{"formula": "Al2NiPt", "sg": "P4/mmm, tetragonal", "xc": "r2SCAN", "absolute value of eQV_zz/h at the aluminum nucleus [MHz]": 1.61, "highest Al NQR frequency [MHz]": 0.435}
{"formula": "MnZnZr2", "sg": "P4/mmm, tetragonal", "xc": "r2SCAN", "resistivity × MFP, worst axis [×10⁻¹⁶ Ω m²]": 14.8, "current spin polarization [%]": 0.0}
{"formula": "CaTe4Y2", "sg": "Imma, orthorhombic", "xc": "r²SCAN+rVV10", "distance to the convex hull [meV atom⁻¹]": 14, "cohesion energy [eV per atom]": 4.73, "crystallographic density Dx [g cm⁻³]": 5.07, "energy of formation including the spin-orbit interaction [eV per atom]": -1.731}
{"formula": "AlCr2MnSe6", "sg": "R3, rhombohedral", "xc": "HSE06", "calculated bandgap [eV]": 0.0}
{"formula": "AgCaInSr", "sg": "F-43m, cubic", "xc": "r2SCAN", "reflectance dip wavelength [nm]": 610, "reflectance at the dip minimum [%]": 34}
{"formula": "TlRu2O8", "sg": "C2/m", "xc": "r2SCAN", "saturation magnetization [T]": 0.062, "spin polarization P at the Fermi energy [%]": 96}
{"formula": "AuCuSc", "sg": "I4mm, tetragonal", "xc": "r2SCAN", "average Bader volume of Sc [Å³]": 10.4, "average Bader volume of Cu [Å³]": 15.9, "average Bader volume of Au [Å³]": 23.6}
{"formula": "TbAgAs2", "sg": "Pnma", "xc": "r2SCAN", "reflectivity at 450 nm [%]": 47, "reflectivity at 550 nm [%]": 51, "reflectivity at 633 nm [%]": 48, "reflectivity at 650 nm [%]": 48}
{"formula": "Li5Mg7", "sg": "C2/m", "xc": "r2SCAN", "reflectivity at 450 nm [%]": 82, "reflectivity at 550 nm [%]": 80, "reflectivity at 633 nm [%]": 77, "reflectivity at 650 nm [%]": 76}
{"formula": "AgCsO3Si", "sg": "C2/m, monoclinic", "xc": "r2SCAN", "mean atomic volume [Å³ per atom]": 22}
{"formula": "Ti4ZnGa11", "sg": "P4mm", "xc": "r2SCAN", "g(EF) [per eV per atom]": 0.27}
{"formula": "K2MgPb", "sg": "Cmcm, orthorhombic", "xc": "r2SCAN", "shortest Mg–Pb bond length [angstrom]": 2.83, "shortest K–Pb bond length [angstrom]": 3.81}